Computed values

formula; symmetry; case; method; remark; result; observed
In2Ga2SSe3; Pm, no. 6; -; HSE06+D3; -; "theoretical smallest direct gap 1.598 eV; hole effective mass (harmonic mean over directions) 0.380 m₀"; -
Li6MoO6; R-3, no. 148; -; HSE06; -; E_f -2.12 eV atom⁻¹; -
NaLiAuF6; P-31c, no. 163; -; PBEsol; doubtful: the average over energy may be far from the value at the Fermi level itself, and can even change the other way; density of electronic states g(E) within roughly 0.4 eV on either side of the Fermi level 0.611 states/eV per atom; -
Y2TaNbSn2; P-4m2, no. 115; under +3% shear between [110] and [001]; PBEsol+DMFT; -; "maximum PM-phase persistent d-shell moment 0.114 Bohr magnetons; maximum instantaneous local moment of a d shell 1.729 Bohr magnetons; quasiparticle mass renormalisation 1.022"; -
zinc hexafluorostannate; R-3, no. 148; -; PET-MAD-S 1.6 (machine-learned potential); -; "polycrystalline shear modulus in the Voigt-Reuss-Hill approximation 27.99 GPa; Hill Young's modulus E_H 62.91 GPa; elastic stiffness constant C11 55.69 GPa; elastic stiffness constant C12 -8.14 GPa; elastic stiffness constant C13 26.34 GPa; elastic stiffness constant C33 88.51 GPa"; -
CrB-type NbB; Cmcm; +1.5% biaxial strain in the (001) plane; rSCAN; -; theoretical energy gap 0.00 eV; unstrained NbB (B_f, Cmcm): band gap = 0 eV (a metal, no gap)
TiMnSe8; P422, no. 89; -; r²SCAN+SOC; -; density of electronic states g(E) within roughly 0.2 eV on either side of the Fermi level 0.182 states/eV per atom; -
KNbS2; P-6m2, no. 187; -; vdW-DF-C09; -; "elastic stiffness constant C13 38.62 GPa; elastic stiffness constant C33 174.8 GPa; elastic stiffness constant C44 48.61 GPa; Poisson's ratio (Hill) 0.242; polycrystalline longitudinal elastic wave velocity v_l 6.004 km/s; polycrystalline shear wave velocity 3.501 km/s"; -